## orthorhombic MnS (space group Cmc2_1), substitutional antimony impurity at the sulfur site, substituted fraction x = 1/16
LDA results
remark: doubtful
net spin magnetization integrated over the cell: 0.269 μ_B
highest spin moment of any atom: 4.204 μ_B

## δ-Al3Ni2
SCAN results
mean density of states in a window of roughly ±0.4 eV centred on E_F: 0.282 states/eV per atom

## monoclinic ordered Hg0.6Zn0.4Te (100) (space group C2), 15.0 Å thick film
HSE06 results
calculated direct gap E_g,dir: 1.589 eV

## AgCu3, film with its surfaces parallel to the (110) planes, parent-cubic {100} orientation, thickness of about 8 Å, with replacement of the outermost silver by indium
PBEsol results
mean nearest-neighbour (NN) spacing: 2.500 Å
thickness between the outermost atoms: 6.355 Å
separation between a replacement atom and the closest atom in the rest of the thin film: 2.766 Å

## monoclinic Ca3PdNi (space group P2_1/m)
PET-OMat-S (machine-learned potential) results
formation energy per atom: -0.4 eV per atom

## Sr2Pd4PSb3 (space group P-4m2), S substituting for P, 1 in 4
HSE06 results
mean density of states in a window of roughly ±0.4 eV centred on E_F: 0.388 states/eV per atom

## orthorhombic AgIn5 (space group Cmmm)
PBEsol results
remark: without LO-TO splitting
top zone-centre optical mode: 122 1/cm

## trigonal Lu2SnCl2 (space group P-3m1)
r2SCAN+D3(BJ) results
volume per atom: 27 Å3/atom

## monoclinic Sc5CO5 (100) (space group C2/m), 14.2 Å thick film
r2SCAN results
E_surf: 2.6 J/m^2

## monoclinic La3IrPt (space group C2/m)
MACE-MPA-0 (machine-learned potential) results
volume per atom: 31 Å3/atom

## NbNiAs (space group Pnma), (001) surface, 14.4 Å film
r2SCAN+rVV10 results
mean density of states in a window of roughly ±0.2 eV centred on E_F: 0.506 states/eV per atom

## trigonal PdNi3GeSi (11-20) (space group P3m1), 7.9 Å thick film
r2SCAN+rVV10 results
remark: doubtful: it includes the strain energy of another functional's geometry
E_surf: 1.8 J/m^2

## tetragonal RuGeSi (space group P4/nmm)
r2SCAN results
unit-cell edge length a: 4.117 Å
lattice constant c: 5.361 Å
crystal density: 7.375 g/cm3
mean nearest-neighbour (NN) spacing: 2.419 Å
separation of the closest pair of atoms: 2.392 Å

## monoclinic In2Al3P3As2 (010) (space group Cm), 8.1 Å thick film
r2SCAN results
electron affinity: 4.0 eV

## Ti5RhPd4 (space group P4/mmm), (110) surface, 8.0 Å film
r2SCAN results
mean nearest-neighbour (NN) spacing: 2.670 Å
film thickness t from the outermost nuclear positions: 6.513 Å
separation of the closest pair of atoms: 2.559 Å

## trigonal Mg2Al2S3Te2 (space group P-3m1)
r2SCAN+D3(BJ) results
formation energy per atom: -1.2 eV per atom

## ordered MgZr0.5Ti0.5, film with its surfaces parallel to the (110) planes, ~8 Å thick
mBEEF results
WF: 3.6 eV

## orthorhombic FeCo4Pd6Cu (space group Pmm2)
PBEsol+DMFT results
long-time d-shell moment in the paramagnet (maximum over sites): 2.889 μ_B
largest unscreened (instantaneous) d-shell local moment: 3.012 μ_B

## orthorhombic TlBr, 2D slab, number of layers: 1
rev-vdW-DF2 results
electron affinity: 2.5 eV

## orthorhombic CsYHgSe3 (110) (space group Cmcm), 4.1 Å thick film
r2SCAN results
ionization potential (IP): 5.1 eV

## In3GaAs3Sb (space group R3m), neutral In-on-Sb antisite, 32-atom cell
r2SCAN results
mean outward displacement of first-shell atoms from the defect site: 0.004 Å
maximum host-atom displacement: 0.050 Å

## CaMnRhP2 (space group I-4m2), (100) surface, 7.9 Å film
HSE06 results
remark: doubtful: it includes the strain energy of another functional's geometry
E_surf: 0.4 J/m^2

## baryte (BaSO4), (001) surface plane, 10.7 Å thick film
r2SCAN results
ionization potential (IP): 6.9 eV

## Pd7InSb2 (space group I4/mmm)
HSE06 results
remark: doubtful: it includes the strain energy of another functional's geometry
formation energy per atom: -0.6 eV per atom